Computed values

Within TASK on r2SCAN geometries, I-substituted β-Ga$_{2}$O$_{3}$ (C2/m, I on O sites, I/(I+O) = 5.56 at.%, 3.2×10²¹ cm⁻³) (neutral dopant superlattice, 3 Ga nearest neighbors, 1 of them tetrahedrally coordinated, lattice fixed at the undoped r2SCAN value, without SOC) (remark: not checked against measurements) is found to have a Fermi level position with respect to the conduction band edge (E$_{F}$ − E$_{c}$) of 1.581 eV. AlP (F-43m) with Sn on 3.12% of the Al sites (7.6×10²⁰ cm⁻³) (periodic array of neutral dopants, at the undoped r2SCAN lattice, no spin-orbit coupling) was studied in LAK on r2SCAN geometries (remark: not checked against measurements), where its height of the Fermi level above the conduction band bottom in the undoped crystal with the same free-electron density and a uniform neutralising background equals 0.324 eV. Within HSE06 on r2SCAN geometries, α-Ga2O3 (R-3c) with Sn on 3.12% of the Ga sites (1.3×10²¹ cm⁻³) (periodic array of neutral dopants, at the undoped r2SCAN lattice, no spin-orbit coupling) (remark: not checked against measurements) is found to have a height of the Fermi level above the conduction band bottom in the undoped crystal with the same free-electron density and a uniform neutralising background of 1.335 eV. Sn-doped GaP (F-43m, 7.7×10²⁰ cm⁻³, 3.12% of Ga sites substituted) (neutral dopants on a regular lattice, r2SCAN cell of the dopant-free crystal, SOC off) was studied in DFT (r2SCAN) (remark: not checked against measurements; the sampled k-points may miss some valleys), where its height of the Fermi level above the conduction band bottom in the undoped crystal with the same free-electron density and a uniform neutralising background equals 0.216 eV. Within LAK on r2SCAN geometries, I-substituted SnO$_{2}$ (P42/mnm, 1.04% of the O sublattice, dopant concentration 5.7×10²⁰ cm⁻³) (supercell with periodic neutral dopants, lattice constants from r2SCAN for the undoped host, m site, no spin-orbit) (remark: not checked against measurements; another form is close in energy, and other methods may prefer it) is found to have a height of the Fermi level above the conduction band bottom in the undoped crystal with the same free-electron density and a uniform neutralising background of 0.862 eV. β-Ga2O3 (C2/m) with Nb on 1.67% of the Ga sites (6.3×10²⁰ cm⁻³) (periodic array of neutral dopants, site beside 6 O, at the undoped r2SCAN lattice, site symmetry m, no spin-orbit coupling) was studied in LAK on r2SCAN geometries (remark: not checked against measurements; dopant states pin the Fermi level, so the carrier count is an estimate), where its Fermi level position with respect to the conduction band edge (E$_{F}$ − E$_{c}$) equals 0.671 eV. c-BN:Se (F-43m) with Se_N on 1.56% of N sites, 1.3×10²¹ cm⁻³ (neutral dopants on a regular lattice, r2SCAN cell of the dopant-free crystal, SOC off) was studied in TASK on r2SCAN geometries (remark: not checked against measurements), where its height of the Fermi level above the conduction band bottom in the undoped crystal with the same free-electron density and a uniform neutralising background equals 0.510 eV. wurtzite CdS, space group P6₃mc (No. 186), doped with Br at 1.39% of the S sites (2.8×10^20 cm^-3) (ordered doping with neutral centers, lattice parameters constrained to undoped r2SCAN+rVV10 values, excluding spin-orbit coupling) was studied in LAK on r2SCAN geometries (remark: not checked against measurements), where its Fermi level position with respect to the conduction band edge (E$_{F}$ − E$_{c}$) equals 0.620 eV. Within LAK on r2SCAN geometries, Ge-substituted InN (P63mc, In-site dopant fraction 6.25%, dopant concentration 2.0×10²¹ cm⁻³) (neutral dopants on a regular lattice, r2SCAN cell of the dopant-free crystal, SOC off) (remark: not checked against measurements) is found to have a height of the Fermi level above the conduction band bottom in the undoped crystal with the same free-electron density and a uniform neutralising background of 2.031 eV. Zn2SnO4 (P4122) with Sb on 6.25% of the Sn sites (7.7×10²⁰ cm⁻³) (periodic array of neutral dopants, at the undoped r2SCAN lattice, no spin-orbit coupling) was studied in DFT (r2SCAN) (remark: not checked against measurements), where its rigid-band E$_{F}$ − E$_{CBM}$ of the pure host at equal electron concentration equals 0.966 eV and its DOS at the Fermi level in the rigid-band approximation (undoped host, same electron density) equals 1.5e+21 per eV per cm³.